{"compound": "amorphous InZnO_x (In/Zn = 5/1)", "system": "In atom (bonded to 5 O; 3.07 Å from the defect) at an O vacancy holding two H (charge +2; as one H on metal and a hydroxyl; the missing O was bonded to 3 In; nearest metals In at 1.9 Å, In at 2.2 Å, In at 2.7 Å, In at 3.1 Å and In at 3.3 Å)", "method": "DFT-r2SCAN", "remark": "not checked against measurements; a learned potential made the glass; without the cell's charged background, about 0.2 eV higher per unit of positive charge; with the core hole its sign may differ", "In 1s BE shift (initial state only) vs. mean In BE of the defect-free film [eV]": 0.05, "initial-state In 1s core-level binding energy shift relative to the same atom in the defect-free structure [eV]": 0.00}
{"compound": "(Mg, Ti)-codoped w-AlN with Mg on 16.7% and Ti on 16.7% of cation sites", "system": "(0001) film, εxx = εyy = -1%, single SQS cell (Al₃₂Mg₈Ti₈N₄₈), lowest unconstrained switching pathway found, 48 f.u. switched", "method": "DFT (LDA)", "remark": "not checked against measurements", "activation barrier for ferroelectric switching [meV per formula unit]": 72.9}
{"compound": "monoclinic As2Se3", "space_group": "P21/c", "system": "Pb on As's site, on the 4e site with 3 Se neighbours at a mean 2.43 Å", "method": "DFT-HSE06", "nearest-neighbour Pb–Se distance, charge state +1 [Å]": 2.79, "off-centre displacement of the Pb atom at charge +1 [Å]": 0.69, "nearest-neighbour Pb–Se distance, charge state -1 [Å]": 2.75, "off-centre displacement of the Pb atom at charge -1 [Å]": 0.40}
{"compound": "gallium nitride", "system": "vacancy–manganese complex (V_N–Mn_Ga), minimum-energy configuration at every charge state", "method": "DFT-HSE06", "remark": "not checked against measurements", "relaxation volume of the defect with charge 0 [Å3]": -0.2, "slope of the defect formation energy versus biaxial strain in the (001) plane (tensile positive) for charge state 0 [meV/%]": 6, "dE_f/dε (uniaxial stress ∥ [100], tensile ε > 0, q = 0) [meV/%]": 2}